Calculated properties

Compound, Symmetry, Case, Functional, Result
rhombohedral PaTaMn2H6, R-3m, -, r²SCAN, absolute local spin moment on Pa including SOC 0.34 μB; absolute local spin moment on Mn including SOC 0.29 μB
kesterite Ag2ZnGeS4, I-4, -, r²SCAN, slope of Eg versus pressure 40.9 meV/GPa; calculated V(dE_g/dV) -2.69 eV; calculated volume deformation potential of the minimum direct band gap -2.69 eV; K 65.9 GPa
trigonal ordered K0.5Li0.5FeBr4, P-3, -, r²SCAN+U+rVV10, maximum spin moment within an atomic sphere 3.88 μB
orthorhombic RbNb4Br11, Pmma, -, r²SCAN+rVV10, formation energy from the elements -1.2 eV/atom
PaNH2, Pmmn, -, r²SCAN, formation energy from the elements -1.1 eV/atom
orthorhombic (NO2)SbF6, Cmmm, -, r²SCAN+rVV10, 2p-projected electron count per O site in the occupied bands 3.9; band center ε_2p − E_VBM of occupied O states -6.26 eV; 2p-projected electron count per F site in the occupied bands 5.6; band center ε_2p − E_VBM of occupied F states -1.29 eV
Sc2Zn3In, Fmmm, -, r²SCAN, single-crystal elastic constant C11 115 GPa; single-crystal elastic constant C12 46.1 GPa; single-crystal elastic constant C13 51.0 GPa; single-crystal elastic constant C22 181 GPa; single-crystal elastic constant C23 42.2 GPa; single-crystal elastic constant C33 173 GPa
hexagonal Hf6CoBi2, P-62m, -, r²SCAN, wavelength at the reflectance minimum 390 nm; R_min at the reflectivity dip 43 %
tetragonal CrNi12Ge3, P4/mmm, -, r²SCAN, 4p-projected electron count per Ge site in the occupied bands 3.1; occupied Ge 4p band centre relative to EF -4.99 eV
Cs2Er2HfTe6, C2/m, -, r²SCAN+rVV10, effective mass of holes in the b direction 0.31 m0; effective mass of holes in the a direction 0.31 m0; out-of-plane hole effective mass (⊥ ab) 11 m0
monoclinic Ta2Rh3Pt4, C2/m, -, r²SCAN, single-crystal elastic constant C11 420 GPa; single-crystal elastic constant C12 231 GPa; single-crystal elastic constant C13 191 GPa; single-crystal elastic constant C22 383 GPa; single-crystal elastic constant C23 222 GPa; single-crystal elastic constant C33 433 GPa
Ti(SO3)2, P21/c, -, r²SCAN + SOC, spin splitting of the valence band 0.00 meV; linear-in-k valence-band spin-splitting parameter 0.00 eV Å; energy separation of the spin-split conduction bands 0.00 meV; conduction band spin splitting parameter αc 0.00 eV Å
tetragonal ThAsS, P4/nmm, -, r²SCAN, magnitude of e²qQ/h at the As site 157 MHz; As NQR frequency ν_NQR (highest line) 78.5 MHz; sulfur electric field gradient (Vzz) -2.49 ×10²¹ V/m²; electric field gradient asymmetry η at the sulfur nucleus 0.00; magnitude of e²qQ/h at the S site 4.18 MHz; S NQR frequency ν_NQR (highest line) 2.09 MHz
VFeNiSi, F-43m, -, r²SCAN, reflectance at 450 nm 53 %; reflectance at 550 nm 51 %; reflectance at 633 nm 48 %; reflectance at 650 nm 49 %
monoclinic La3RhPt, P2_1/m, -, r²SCAN, imaginary part of the dielectric constant due to interband transitions at 0.5 eV 67; imaginary part of the dielectric constant due to interband transitions at 0.75 eV 49; imaginary part of the dielectric constant due to interband transitions at 1 eV 37; imaginary part of the dielectric constant due to interband transitions at 1.25 eV 32; imaginary part of the dielectric constant due to interband transitions at 1.5 eV 24; imaginary part of the dielectric constant due to interband transitions at 2 eV 15
hexagonal Y3AgCd3Ga2, P-62m, -, r²SCAN, wavelength at the reflectance minimum 740 nm; R_min at the reflectivity dip 49 %
hexagonal La2Os2Cl, P6_3/mmc, -, r²SCAN+rVV10, formation energy from the elements -0.9 eV/atom
tetragonal YPd2Zn9, I4_1/amd, -, r²SCAN, ε1 at 633 nm -9.5; imaginary permittivity ε″ at 633 nm 20
orthorhombic SrNiHf2N4, Cmcm, -, r²SCAN, magnitude of e²qQ/h at the Ni site 17.5 MHz; Ni NQR frequency ν_NQR (highest line) 8.75 MHz; hafnium electric field gradient (Vzz) 6.06 ×10²¹ V/m²; electric field gradient asymmetry η at the hafnium nucleus 0.43; magnitude of e²qQ/h at the Hf site 494 MHz; Hf NQR frequency ν_NQR (highest line) 104 MHz
tetragonal La2Pd3SnGe4, P-4m2, -, r²SCAN, perceptual lightness L* 78; redness (a*) 2; b* (CIELAB color) 3; C* (CIELAB color) 3
L21 Fe2MnGe, -, -, r²SCAN, Fe 3d projected DOS at the Fermi level (states/eV per Fe atom) 0.86; Mn 3d projected DOS at the Fermi level (states/eV per Mn atom) 0.33; Ge 4s projected DOS at the Fermi level (states/eV per Ge atom) 0.009; Ge 4p projected DOS at the Fermi level (states/eV per Ge atom) 0.095
RbCrTe2, P-3m1, -, r²SCAN+rVV10, electron eff. mass (ab plane) 0.64 m0
trigonal MnRhVO6, P-31c, -, r²SCAN+U, Weiss temperature θW -57 K
tetragonal HoOs2Si2, I4/mmm, 189Os Mössbauer effect, r²SCAN, δ(Os) relative to the ¹⁸⁹Ir source 0.18 mm/s
orthorhombic ZrGeSeS3, Cmc2_1, -, r²SCAN+rVV10, slope of Eg versus pressure -65.0 meV/GPa; calculated V(dE_g/dV) 1.80 eV; calculated volume deformation potential of the minimum direct band gap 2.14 eV; K 27.8 GPa
hexagonal Ti4AlSnC2, P-6m2, -, r²SCAN, N(EF) 0.35 per eV per atom
DyCuIn, P-62m, -, r²SCAN, maximum ρλ over the transport axes 40.2 ×10⁻¹⁶ Ω m²
ScNb3Sn2C2, P3m1, -, r²SCAN, 5p-projected electron count per Sn site in the occupied bands 2.7; occupied Sn 5p band centre relative to EF -3.48 eV; 2p-projected electron count per C site in the occupied bands 3.2; occupied C 2p band centre relative to EF -4.17 eV
monoclinic BaRh4Se8, C2/m, -, r²SCAN shifted to the HSE06 gap, refractive index at 589 nm at 6° to the c axis 4.20; refractive index at 589 nm for light polarized along b 4.83; refractive index n for 589 nm light polarised nearly normal to the b–c plane 5.29
CuSc5S4, C2/m, -, r²SCAN, "plasma frequency 2.54 eV; root-mean-square Fermi velocity 3.25 ×10⁵ m/s; electrical resistivity times electron MFP 26.2 ×10⁻¹⁶ Ω m²; ωp,min 2.24 eV; largest intraband plasma frequency 2.74 eV; ρλ product along the best axis 23.0 ×10⁻¹⁶ Ω m²"
antifluorite K2PdCl6, -, -, r²SCAN, average net Bader charge per K atom 0.89 e; average net Bader charge per Pd atom 1.04 e; average net Bader charge per Cl atom -0.47 e
Ca4IrPt, C2/c, -, r²SCAN, formation energy from the elements -0.6 eV/atom